Compound  Space group  Theory  Result
ScH$_{6}$P$_{3}$O$_{12}$  R3c  r2SCAN meta-GGA  rms displacement along one axis at 0 K (Sc) 0.042 Å; rms displacement along one axis at 0 K (H) 0.144 Å; rms displacement along one axis at 0 K (P) 0.048 Å; rms displacement along one axis at 0 K (O) 0.073 Å
CuAgSe  Cmcm  r2SCAN meta-GGA  rms displacement along one axis at 0 K (Ag) 0.061 Å; rms displacement along one axis at 0 K (Cu) 0.057 Å; rms displacement along one axis at 0 K (Se) 0.047 Å
MnS$_{2}$  P$\bar{3}$m1  r2SCAN+rVV10  rms displacement along one axis at 0 K (Mn) 0.043 Å; rms displacement along one axis at 0 K (S) 0.049 Å
CaZr(AsO4)2  I-4m2  r2SCAN meta-GGA  rms displacement along one axis at 0 K (Ca) 0.043 Å; rms displacement along one axis at 0 K (Zr) 0.033 Å; rms displacement along one axis at 0 K (As) 0.033 Å; rms displacement along one axis at 0 K (O) 0.058 Å